At the optB88-vdW//rev-vdW-DF2 level, *CH₃CH₂OH → *CH₃CHOH + *H on PF₃*-precovered Ru(0001), 2.9 PF₃* nm⁻² (cell cross-section 1.02 nm^2) (remark: not checked against measurements) shows a reaction energy at infinite separation of the adsorbed species of 0.06 eV. According to HSE06, the B_Mo defect in alpha-MoO₃ (remark: a further charge may be stable) has a maximum stable charge state, q_max of 2 e and a lowest stable charge state of -3 e. According to rev-vdW-DF2 with HSE06 band edges, the Auᵢ defect in FeSi-type RuSi (P2₁3, No. 198) (μ_i = μ_i(pure element) for every species) (remark: an unsure finite-size correction; a lower state may be missing; not checked against measurements) has a midgap formation energy of 6.80 eV and a most stable charge state with the Fermi level at midgap of 0.00 e. According to harmonic transition-state theory on rev-vdW-DF2, the reaction Ir(EtCp)(chd)* + O* → Ir(EtCp)* + cyclo[CH(O)CHCH2CH2CHCH]* on Ir(100) (chd: 1,3-cyclohexadiene) (remark: this method missed its lab check on barriers; the path may rise further; only an estimate, as no saddle converged) has a base-10 logarithm of the per-site reverse rate constant in s⁻¹ at 300 °C and unit coverages of -31.5. According to HSE06 ΔSCF on r2SCAN geometries, Ti on In's site next to interstitial O in bixbyite In2O3 (Ia-3) (charge +1, on the In site with 6 O at 2.13 to 2.23 Å, atom: O with 1 O at 1.47 Å, 1 Ti at 1.98 Å and 1 In at 2.18 Å, part of the defect) (remark: such values missed their lab check) has an E_B(O 1s) − E_B(O 1s, perfect crystal) of 2.74 eV. At the LDA + Kubo-Greenwood on PBEsol geometries level, randomly placed Al vacancies in AlNi₃ (Pm3̄m, No. 221) (12% of Al sites or 2.9 defects per 100 total sites, initial magnetic moments parallel, no phonons, isotropic average) (remark: the extrapolation to zero broadening is over 20% unsure; may be somewhat high, as the method gives the perfect crystal a resistivity too; spin-orbit coupling, which is left out, would probably raise it; any ferromagnetism of this host is weak, and may not be real) shows a ρ_0↑ (↑ = spin parallel to the starting moments) of 43 μΩ-cm and a spin-resolved residual resistivity for spin opposite to the starting magnetization of 37 μΩ-cm. At the PBEsol on r2SCAN+rVV10 geometries level, V_O at the 180° domain wall parallel to (010) in the polar orthorhombic Pca2₁ phase of HfO₂ (with the tetragonal pattern kept and the polar layers in register, at +1% biaxial strain across the polar axis, charge +2, defect at (0.25, 0.75, 0.25) of the non-polar parent's cell, 3-fold O site, one defect per 53 Å² of wall, wall moving with oxygen staying in its cation tetrahedron) (remark: not checked against measurements) shows a total barrier to moving the same area of domain wall with no defect present of 0.288 eV. At the r2SCAN level, near-interfacial H_i defect in an a-HfO₂/a-SiO₂ stack (on the a-SiO₂ side, 3.4 Å from interface 1, bonds: 1 O at charge +1, 1 Si at charge -1, Fermi level at the valence band maximum of a-HfO₂, chemical potential from H₂ molecules) (remark: one site in one model; not checked against measurements) shows a defect formation energy in charge state +1 of -1.62 eV, a defect formation energy in charge state 0 of 2.66 eV and a defect formation energy in charge state -1 of 4.02 eV. At the HISS level, a near-interface H-decorated B_C defect in the polar-face SiO₂/4H-SiC stack (6.4 Å into the 4H-SiC from its (0001) silicon-face interface with SiO₂ (interface 1)) (remark: one site in one model; the passivant doesn't stay bonded at the defect; not checked against measurements) shows a binding energy relative to an isolated H atom with the Fermi level at the conduction band minimum of 4H-SiC (positive = bound) of 0.92 eV. At the HSE06 on r2SCAN geometries level, a Ga atom (bonded to 4 O; 3.06 Å from the defect) at an O vacancy with one H 2.3 Å away (charge -1; as H on metal; the missing O was bonded to 2 In and 2 Ga; the metals nearest to the vacant site are In at 1.8 Å, Ga at 2.2 Å, In at 2.4 Å, Ga at 2.4 Å and In at 2.8 Å) in amorphous indium gallium zinc oxide with an atomic ratio of In:Ga:Zn = 3:2:1 (remark: such values missed their lab check; a learned potential made the glass; metals trap two of the electrons, and in HSE06 such forms are almost never as stable as charge +1) shows a ⁷¹Ga QCC (C_Q) of 24.8 MHz. According to rev-vdW-DF2, the band of the symmetric C-H stretch of CH3 bonded to N (one mode per cell) at the reacting site before the step O-Hf(NEtMe)(OH)2* + H2O → O-Hf(OH)3* + HNEtMe (earlier: Hf(NEtMe)4 binds at O-H and loses NEtMe as HNEtMe, then H2O replaces the grafted group's NEtMe with OH, releasing HNEtMe (twice)) on (101) surface of α-cristobalite SiO₂ with 4.9 Q³ silanols/nm² (supercell cross-section 1.6 nm²) (remark: not checked against measurements) has an IR band intensity per simulation cell (electric field along the surface normal) of 42 km/mol. According to HSE06, the (Al_Si–Al_Si) defect complex in 4H-CSi (4H polytype, charge -1, spin 1/2, on the hexagonal site of Si and the hexagonal site of Si, about Cs symmetry, nucleus: Si with 4 C at 1.87 to 1.90 Å, 4.77 Å from the atom with the most spin, mean of 2 alike) has a net spin within the atom's Voronoi cell of 0.009 electrons, a l = 0 projected spin population in the atom's PAW sphere of -0.002 electrons, a PAW-sphere p spin population of the atom of 0.005 electrons and a d contribution to the site's PAW-sphere spin magnetisation of 0.006 electrons. According to HSE06, missing O atom with N added, near the boundary of amorphous La₂O₃ on amorphous HfO₂ (at a depth of 0.5 Å in amorphous HfO₂ from interface 1) (remark: one site in one model; this method missed its lab check) has a 14N isotropic hyperfine interaction at the main spin-bearing atom, charge state +4 of 38.8 MHz. At the r2SCAN on HSE06 geometries level, the (C_Al–Zr_Al) defect complex in α-Al₂O₃ (R3̄c, No. 167) (charge -1, spin 1/2, about C1 symmetry, nucleus: O with 3 Al at 1.78 to 1.92 Å and 1 Zr at 2.82 Å, 2.7 Å from the atom with the most spin) (remark: this charge is never the stable one) shows an e²qQ/h for ¹⁷O of 2.43 MHz and a net spin within the atom's Voronoi cell of 0.008 electrons. According to RPBE, a single Ir adatom at a triangular-microfacet step edge (B step) on the (0001) face of Os has a total-energy difference, adatom at the base of the step minus adatom on the terrace of -0.576 eV. According to PBEsol on r2SCAN geometries, Co on Si's site in Mo3Si (Pm-3n) (remark: not checked against measurements) has a Co impurity formation energy, referenced to bulk Co and bulk Si of 1.62 eV.